DFT results

* hydroxylated c-In₂O₃(111) (bixbyite) with 3.4 bridging OH per nm², etch step *In + *OH + HF(g) + H2O(g) → *In-F + H2O(g) + H2O(g) (HF turning OH into H2O, with H2O as the proton's relay), 1.78 nm² surface cell: r2SCAN+rVV10 (remark: not checked against measurements; a higher saddle may lie on the way; includes a rearrangement after desorption; no saddle was found; the barrier from the intact adsorbed state is unknown) overall reaction barrier, taken as the greatest climb from any state to a later one on the energy profile including desorption 1.98 eV
* Si dangling bond (backed by two Si and one O) with added OH near the interface of SiO2 on Si0.75Ge0.25(001) strained to Si, depth in Si₀.₇₅Ge₀.₂₅ = 0.8 Å, relative to interface 2: hybrid DFT (HSE06) (remark: one site in one model; shallow levels aren't counted; a lower structure may be missing) charge state stable throughout the band gap of Si₀.₇₅Ge₀.₂₅ 0.00 e
* adsorbed I atom on the Al-terminated RuAl(100) surface precovered with 13.0 O atoms/nm², surface cell area 1.07 nm²: rev-vdW-DF2 (remark: the surface itself rearranges; the layer rearranges into a lower form than its reference; the layer has a lower arrangement that the search missed; may include a further rebuilding of the surface) Bader net charge Q_ads -0.68 e, ΔΦ_ads 0.33 eV, top harmonic vibrational frequency of the adsorbed species 107 cm-1
* (2×1) Ge(100) with one hydrogen atom chemisorbed on each atom of the surface dimers, etch step (*Ge)2(*GeH)Ge(OCH3) + HCl(g) → (*Ge)2GeCl(OCH3) + *GeH2 (HCl breaking the Ge-Ge dimer bond), 1.28 nm² surface cell: r2SCAN+rVV10 (remark: this method missed its lab check on barriers) TS energy relative to isolated reactants 1.00 eV, reverse barrier 1.68 eV
* amorphous gallium-zinc oxide (1:1 Ga:Zn), O atom (bonded to 2 Ga and 2 Zn; 3.83 Å from the defect) at an O vacancy with one H 2.4 Å away (charge -1; as H on metal; the missing O was bonded to 1 Ga and 2 Zn; the metals nearest to the vacant site are Ga at 1.4 Å, Zn at 1.6 Å, Zn at 1.7 Å, Ga at 3.3 Å and Ga at 3.4 Å): HSE06 on r2SCAN geometries (remark: such values missed their lab check; a learned potential made the glass; metals trap two of the electrons) ¹⁷O quadrupolar coupling constant C_Q -2.72 MHz
* cluster of 2 Pd atoms on Rh(111), lowest-energy structure found, unreacted with the surface: r2SCAN+rVV10 (remark: this method missed its lab check; the slab's magnetism may be an artefact) −E_form per atom of the adsorbed cluster, relative to isolated adatoms (positive = stable) 0.15 eV, reaction energy for cluster(N) → cluster(N−1) + isolated adatom, all adsorbed 0.29 eV, binding energy per atom relative to free atoms (positive = bound) 3.86 eV
* CO* → C* + O* on Cl-precovered Mo(110) (8.9 Cl atoms/nm²), surface cell area 1.12 nm²: optB88-vdW//rev-vdW-DF2 (remark: the same calculation in rev-vdW-DF2 missed its lab check on clean surfaces' barriers; the barrier may be too high, as the path starts above the reactants' lowest state) intrinsic activation energy of the surface step, from the adsorbed reactant 1.43 eV, TS energy shift, covered minus clean surface, gas-referenced 1.54 eV
* surface step OH_ads → H_ads + O_ads on tetragonal WSi₂(112) (Si-terminated) with 14.5 O per nm² preadsorbed, surface cell area 1.24 nm²: rev-vdW-DF2 (remark: this method missed its lab check on clean surfaces' barriers; the surface itself rearranges; the layer rearranges into a higher form than its reference, and a lower one may exist; the layer has a lower arrangement that the search missed; the layer rearranges into a lower form than its reference; may include a further rebuilding of the surface) intrinsic activation energy of the surface step, from the adsorbed reactant 2.02 eV
* Ir(111) surface with a (2×2) overlayer of O in fcc hollows at 0.25 ML coverage, band of the antisymmetric Ru-C stretch of CH bonded to two C and Ru (4 modes per cell) at the reacting site after the step RuCp2 → C10H9Ru* + H* (RuCp2 dissociates at a C-H bond of a ring), cell area 1.0 nm²: r2SCAN+rVV10 (remark: the product may have lower forms) avg. bond length (stretching bonds) 2.193 angstrom, longitudinal Cartesian force constant between the bonded atoms 5.8 eV/Å², weight of the assigned motion in the band 69 %
* tetragonal strontium titanate, complex formed by Mg substituting for Ti and Al substituting for Ti, charge state -1: DFT (r2SCAN) (remark: such values missed their lab check, which had only other elements) Sr 3d XPS binding energy shift from the pristine host (initial-state approximation, one atom 3.0 Å away from the defect center) -0.25 eV, Ti 2p XPS binding energy shift from the pristine host (initial-state approximation, one atom 4.4 Å away from the defect center) -0.25 eV, Sr 3d BE(defective) − BE(pristine), initial state only, 2-atom mean for the lower-valued of 2 kinds of site at 4.8 Å from the defect centre -0.02 eV, initial-state ΔE_B(Sr 3d) w.r.t. perfect crystal (one atom at r = 4.8 Å from defect center, higher-valued of 2 site types at this r) 0.13 eV
* a-TiSi₂O₆, one Cl2 molecule, at one cell's bottleneck, in a ring of 4 Ti, 5 Si and 9 O atoms, centred 1.96 Å from the nearest atom of the undisturbed glass, closest contact Cl to O 2.65 Å, at the transition state: r2SCAN+rVV10 (remark: a learned potential made the glass; for the intact gas, which may also react with the glass) guest harm. vib. freq. (highest, glass fixed) 530 cm-1, 2nd highest harmonic eigenfrequency of the guest with the glass immobilised 270 cm-1, guest harm. vib. freq. (3rd highest, glass fixed) 190 cm-1, harmonic wavenumber ν̃ of the 4th highest guest mode in a rigid glass matrix 170 cm-1, harmonic wavenumber ν̃ of the 5th highest guest mode in a rigid glass matrix 110 cm-1
* shorted capacitor of polar (Pca21) Hf0.5Zr0.5O2 (001) on Ti-ended TiN(111) and under Au(111), 8 cation planes thick, ordered alloy, rock-salt TiN and fcc Au strained to fit the film, abrupt single-domain model, polarization counted from cubic fluorite, at the top electrode: TASK on r2SCAN+rVV10 geometries (remark: the same calculation in r2SCAN+rVV10 missed its lab check; an electrode reconstructed; includes any change in the interface's bonding) change in the interfacial barrier E_C − E_F on ferroelectric switching (P away from minus toward the electrode) -1.24 eV